Be3HgS2Se2 (#35); r²SCAN-L (remark: doubtful); harmonic mean of the directional hole effective masses 0.475 m_e
HfO6SiSn2 (#146); SCAN; harmonic mean of the directional hole effective masses 0.471 m_e
Cl4Cs2I2Te (#139); PBEsol+D3; harmonic mean of the directional hole effective masses 1.368 m_e; max. Γ phonon freq. (computed cell) 263.1 cm⁻¹
F2InO6Se2Tl (#6); LDA; harmonic mean of the directional hole effective masses 1.234 m_e